DFT results

WRhPt14 (P4/mmm) was studied in DFT-PBEsol, where its density of states within about 0.4 eV of the Fermi energy equals 1.199 states/eV per atom. Within TPSS, NbN (niobium(III) nitride) (Pm3̄m) is found to have a density of states within about 0.4 eV of the Fermi energy of 0.719 states/eV per atom. Within DFT (LDA), a neutral interstitial O atom (Oᵢ) in Ag₃GaBi₃S₈ (R3̄m) (cell size N_atoms = 30) is found to have a density of states within about 0.4 eV of the Fermi energy of 0.290 states/eV per atom. Cd incorporated on the Zn sublattice (Cd_Zn) in ordered Mg₀.₆Zn₀.₄ (C2/m) (1/12 substitution) was studied in r2SCAN+SOC, where its density of states within about 0.4 eV of the Fermi energy equals 0.280 states/eV per atom.